Calculated properties

rVV10 predicts that Pt2TiSe6 (P-3m1) (under 8 GPa pressure) has a mean atomic volume of 19.9 Å^3/atom.
DFT (PBEsol) gives GaInIr2 (P4/mmm) a density of electronic states g(E) within roughly 0.2 eV on either side of the Fermi level of 0.311 states/eV per atom, a polycrystalline shear modulus in the Voigt-Reuss-Hill approximation of 79.12 GPa, a Young's modulus (Voigt–Reuss–Hill average) of 211.8 GPa, an elastic stiffness constant C11 of 360.8 GPa, an elastic stiffness constant C12 of 118.7 GPa and an elastic stiffness constant C13 of 181.2 GPa.
HSE06 hybrid DFT predicts that MnFeZn4 (P4/mmm) (-0.8% uniaxial strain along [100]) has a mean atomic volume of 14.4 Å^3/atom.
RS-DDH predicts that BeH2 (I-42d) (-2.4% uniaxial strain along [100]) has a theoretical smallest direct gap of 8.160 eV.